## Al<sub>2</sub>PAs in Pmn2<sub>1</sub>, uniaxially strained by -1.2% along [010]
mBJ results
mean electron mass: 0.36 m_e

## Ba<sub>3</sub>Ga<sub>2</sub>O<sub>6</sub> in I4/mmm, pressurized to 20 GPa
PBEsol results
mean electron mass: 0.47 m_e

## PbCd<sub>3</sub>SeTe<sub>3</sub> in Pmm2, under biaxial strain of -0.5% in the (001) plane
r2SCAN results
mean electron mass: 0.27 m_e

## Ag<sub>2</sub>ZnSnS<sub>4</sub> in P-42c
r2SCAN results
mean electron mass: 0.15 m_e